With PBEsol, we obtain for the band of the symmetric C-H stretch of CH2 bonded to C and O (3 modes per cell) at the reacting site after the step O-H* + Hf(OEt)4 → O-Hf(OEt)3* + EtOH on α-cristobalite SiO2(101) with 4.9 single silanols per nm² (1.6 nm² cell) (remark: the product may have lower forms) a mean internuclear distance r of the bonds taking part in the stretch of 1.109 Å.